Q: What does r2SCAN give for the (110) face of Mg₂RuO₄ (P4₁22) (half a plane of Mg termination above Mg₂Ru₂O₆, from the bulk band edges)?
A: The electron affinity is 3.84 eV.